r²SCAN+rVV10 run on bare W(110), phenol adsorbed, 1.13 nm² cell finished: shortest carbon–tungsten distance, from the molecule to the surface = 2.18 Å, shortest oxygen–tungsten distance, from the molecule to the surface = 2.35 Å, Δd/d_0 of the molecule's most elongated C-C bond upon adsorption = 6 %, Bader charge of the adsorbate = -1.19 e